DFT results

Hf3TaS6TeSe (Cm) by optB88-vdW => formation energy from the elements -1.5 eV per atom
SrCuAsF (P4/nmm, no. 129), [100], [001] shear strain component = +1.12% by DFT (r2SCAN) => DOS within ~0.2 eV of EF 0.357 states/eV per atom, strain energy per atom 0.301 meV/atom, shear stress 0.469 GPa